Computed values

* methylated amorphous SiO₂ with 2.8 Si-CH₃/nm² and 1.4 OH/nm² (model of SiOCH), reaction O-H* + Ru(cymene)(chd) → O-Ru(chd)(cymene·H)* (Ru(cymene)(chd) = (1,3-cyclohexadiene)(p-cymene)ruthenium) at a full inhibitor layer of (dimethylamino)trimethylsilane (bound by SiMe3(NMe2) + H* → SiC3H9* + C2H7N; 0.7 per nm²), 1.45 nm² periodic slab, gas held at 10 Pa: transition-state theory on optB88-vdW//r2SCAN+rVV10 (remark: not checked against measurements; an unconfirmed saddle; one patch of a glass that a learned potential made; the slab may have a lower form; with estimated vibrations) common logarithm of the forward reaction rate coefficient (per second, from the adsorbed state) at 250 °C -7.8
* a-Si₃N₄ surface bearing 4.3 NH₂ groups and 4.3 NH groups per nm², reaction N-H* + HfCl4 → N-HfCl3* + HCl at a full inhibitor layer of 1,2,4-triazole (bound by triazole + NH2* → C2H2N3* + NH3; 3.4 per nm²), less one molecule per cell,, 1.16 nm² periodic slab, gas held at 10 Pa: transition-state theory on HSE06-D3(BJ)//r2SCAN+rVV10 (remark: not checked against measurements; an unconfirmed saddle; its edge-sharing tetrahedra may be unusually reactive; one patch of a glass that a learned potential made; the slab has a lower form; with estimated vibrations) common logarithm of the forward reaction rate coefficient (per second, from the adsorbed state) at 250 °C -7.9
* amorphous HfO2 with 6.7 OH per nm², reaction InMe3 → InMe2* + Me* (InMe3 = trimethylindium), 1.19 nm² cell, gas at 10 Pa: transition-state theory on rev-vdW-DF2//r2SCAN+rVV10 (remark: this method missed its lab check on sticking probabilities; one patch of a glass that a learned potential made; the saddle may be that of another motion; with estimated vibrations) common logarithm of the forward reaction rate coefficient (per second, from the adsorbed state) at 250 °C 9.1